Calculated properties

Te₂P₂S in C2/m, #12
functional: rVV10
bulk modulus B: 40 GPa

Ti₂Rh₈Zn₃InGa₂ in I4/mmm, #139
functional: PET-MAD-S 1.6 (machine-learned potential)
bulk modulus B: 172 GPa